## Sc2TiNbGe2 (P-4m2), +3% biaxial strain in the (001) plane, other dimensions held
OFR2 results
mean density of states in a window of roughly ±0.2 eV centred on E_F: 0.705 states/eV per atom

## CoFe5 (Amm2), on the lattice of CoNi5
r2SCAN meta-GGA results
mean density of states in a window of roughly ±0.2 eV centred on E_F: 0.691 states/eV per atom
spin polarization around the Fermi energy: -65.33 %
maximum site-projected spin moment: 2.760 μB

## CaZn2Si2 (I4/mmm)
GGA-PBEsol results
mean density of states in a window of roughly ±0.2 eV centred on E_F: 0.205 states/eV per atom

## AgCu2Cl4 (P-42m), at 2 GPa
GGA-PBEsol results
remark: doubtful: the average over energy may be far from the value at the Fermi level itself, and can even change the other way
mean density of states in a window of roughly ±0.2 eV centred on E_F: 0.978 states/eV per atom